| crystal | symmetry | case | functional | remark | result |
|---|---|---|---|---|---|
| AuTlS2 | P4/mbm, #127 | - | HSE06 | - | calculated largest energy gap near the Fermi level 0.602 eV; calculated energy gap between occupied and unoccupied states 0.602 eV |
| CaInBr3 | Cmcm, #63 | (110) face, slab thickness = 8.0 Å | PBEsol | - | surface energy 0.24 J/m2 |
| ordered Hf1.5Zr0.5BiP | P3m1, #156 | (11-20) face, slab thickness = 3.8 Å | HSEsol | - | work function Φ 4.48 eV |
| Y2RuCoSi2 | P-4m2 | neutral Y vacancy, 24-atom cell | HISS | - | mean density of states in a window of roughly ±0.4 eV centred on EF 0.368 states/eV per atom |
| ordered Cs0.5Rb0.5MgBi | P4mm, #99 | neutral V_Bi defect (site 2 of 2), vs. pure elements, 48 atoms/cell | WC | doubtful: it includes the strain energy of another functional's geometry | defect formation enthalpy ΔHf 3.15 eV |
| stannite Cu2CdGeTe4 | - | - | HSE12s | doubtful | calculated largest energy gap near the Fermi level 0.742 eV |
| Cu2MnSiS4 | I-42m, #121 | Ga_Si defect, 1 in every 5 substituted | r2SCAN | - | net magnetic moment of the simulation cell (spin only) 24 μB; largest local magnetic moment (spin contribution) 4.349 μB |
| TiV3O6 | R3, #146 | - | SevenNet-l3i5 (machine-learned potential) | - | S-wave velocity of the polycrystalline material 2.790 km/s; Debye temperature ΘD from the average sound velocity 426.1 K |
| InGaZnO4 | R3m, #160 | As_Ga defect, 1 in every 4 substituted | r2SCAN | - | cell parameter a 3.350 Å; c-axis length 25.96 Å; doped-site bond distance d_avg, averaged over the 5 nearest neighbours 2.045 Å; change in average atomic volume 2.496 % |
| Cs2InCrI3Cl3 | Fmm2, #42 | - | HSE06 | - | mean I NN distance 2.784 Å |
| TiNi2 | P63/mmc, #194 | (10-10) face, slab thickness = 4.1 Å | HSE06 | - | work function Φ 3.96 eV |
| Y2ZrP3 | I4/mmm, #139 | (100) face, slab thickness = 5.8 Å | r2SCAN | - | mean NN distance 2.670 Å; film thickness measured between the outermost atomic centers 4.163 Å; min. internuclear distance 2.555 Å |
| Mn4NiAuN2 | P-6m2, #187 | (11-20) face, slab thickness = 5.6 Å | HSEsol | - | mean density of states in a window of roughly ±0.2 eV centred on EF 0.250 states/eV per atom; spin polarization near EF -16.28 %; largest local magnetic moment (spin contribution) 3.629 μB |
| SrPbHf2O6 | Imm2, #44 | neutral V_O defect (site 2 of 3), vs. pure elements, 30 atoms/cell | r2SCAN-L | doubtful: it includes the strain energy of another functional's geometry | defect formation enthalpy ΔHf 6.08 eV |
| NpPt | Cmcm, #63 | (010) face, slab thickness = 10.3 Å | r2SCAN | doubtful: it includes the strain energy of another functional's geometry | surface energy 0.78 J/m2 |
| EuCdPb | P63mc | (11-20) surface, 5.0 Å film | r2SCAN | - | CBM depth below vacuum 3.49 eV |
| Cu2SiSe3 | Imm2, #44 | (010) face, slab thickness = 11.5 Å | PBEsol | - | surface energy 0.29 J/m2 |
| K2PbO2 | P-1, #2 | N_O defect (site 1 of 4), 1 in every 16 substituted | HSE06 | - | cell parameter a 7.363 Å; lattice constant b 7.643 Å; c-axis length 10.03 Å; average distance from the dopant atom to the nearest neighboring atom 2.165 Å; change in average atomic volume 0.895 % |
| GaBPSb | P3m1, #156 | neutral V_Sb defect, vs. pure elements, 36 atoms/cell | PBEsol | - | defect formation enthalpy ΔHf 3.97 eV |
| PtAg2 | P2/m | (100) surface, 13.8 Å film | EAM (force field) | - | surface energy 1.09 J/m2 |
| SrB2C2 | P4/mbm, #127 | (100) face, slab thickness = 13.5 Å | HSE06 | - | calculated lowest direct band-gap energy E_dir 1.343 eV |
| Fe5Sb4 | I4/m, #87 | (110) face, slab thickness = 13.1 Å | r2SCAN | - | net magnetization 1.31 Bohr magnetons per atom |
| LaPdGaAl | R3m, #160 | - | PBEsol | - | calculated E_gap 0.00 eV |
| Fe2Sb3 | R-3c, #167 | (10-11) face, slab thickness = 10.4 Å | PBEsol | - | net magnetization 0.44 Bohr magnetons per atom |